Zn$_{5}$SeTe$_{4}$ [C2/m, #12] / PBE / average of the 6 shortest interatomic distances from the Zn site 2.857 angstrom
SnZnTe$_{2}$ [Cm, #8] / PBEsol / average of the 6 shortest interatomic distances from the Zn site 2.974 angstrom
FeZnO$_{2}$ [C2/m, #12] / PBEsol (remark: not the ground state) / average of the 6 shortest interatomic distances from the Zn site 2.129 angstrom
monoclinic Zn₄SeSTe₂ [P2/m] / PBEsol / average of the 6 shortest interatomic distances from the Zn site 2.710 angstrom
ZnReS4 [P2/m] / PBEsol / average of the 6 shortest interatomic distances from the Zn site 2.491 angstrom